r2SCAN+U gives orthorhombic B3EuNiO7 (space group Cmme) a 2p orbital population per B atom (occupied states) of 1.0, an occupied B 2p band centre relative to E_F of -6.54 eV, a 2p orbital population per O atom (occupied states) of 4.9 and an occupied O 2p band centre relative to E_F of -4.24 eV.

r2SCAN+U predicts that orthorhombic CrF8GaNa2 (space group Cmmm) has a 2p orbital population per F atom (occupied states) of 5.6 and a centroid of the occupied F 2p PDOS (E_VBM = 0) of -3.47 eV.

r2SCAN+U predicts that Ni2GeF8 (space group C2/m) has a 2p orbital population per F atom (occupied states) of 5.6 and a centroid of the occupied F 2p PDOS (E_VBM = 0) of -2.80 eV.

r2SCAN+rVV10 gives monoclinic C2H7ClN4S (space group P21/c) a 3p orbital population per S atom (occupied states) of 4.4, a centroid of the occupied S 3p PDOS (E_VBM = 0) of -1.44 eV, a 3p orbital population per Cl atom (occupied states) of 5.7 and a centroid of the occupied Cl 3p PDOS (E_VBM = 0) of -1.75 eV.